Compound & System & Theory & Remark & Result \\
\hline
a-InGaZnO$_{4}$ & O atom (neighbours Zn at 1.94 Å (which has 3 O), Zn at 1.98 Å (4 O), Zn at 2.01 Å (3 O), Zn at 2.04 Å (5 O); 2.34 Å from the defect) at an O vacancy (charge +1; the missing O was bonded to 1 In, 1 Ga and 2 Zn; nearest metals Zn at 1.6 Å, Ga at 1.9 Å, Zn at 2.3 Å, In at 3.0 Å and Ga at 3.2 Å) & HSE06 on r2SCAN geometries & not checked against measurements; a learned potential made the glass; the structure isn't a minimum in HSE06; this form is never the stable one in HSE06 & contact hyperfine parameter for O-17 -72.0 MHz; principal ¹⁷O hyperfine coupling constant of smallest magnitude -63.1 MHz; intermediate-magnitude principal component of the oxygen-17 hyperfine interaction -63.7 MHz; ¹⁷O hyperfine coupling A$_{zz}$ (largest-magnitude principal value) -89.3 MHz \\
bare Ru(0001) & reaction [C2H5O]* + Hf(NEtMe)4 → NEtMe* + [C2H5O]Hf(NEtMe)3 (Hf(NEtMe)4 = tetrakis(ethylmethylamido)hafnium) at a full inhibitor layer of ethanol (bound by EtOH → C2H5O* + ½ H2; 5.7 per nm²), less one molecule per cell,, 1.57 nm² cell, gas at 10 Pa & transition-state theory on rev-vdW-DF2//r2SCAN+rVV10 & not checked against measurements; an unconfirmed saddle; the separated products may be too high; the top may be a constrained point on the way into the layer; with estimated vibrations & log10 of the site-normalised net rate (s⁻¹) at 150 °C, parallel reactions not considered -19.8; log10 of the site-normalised net rate (s⁻¹) at 250 °C, parallel reactions not considered -17.4; log10 of the site-normalised net rate (s⁻¹) at 350 °C, parallel reactions not considered -15.7 \\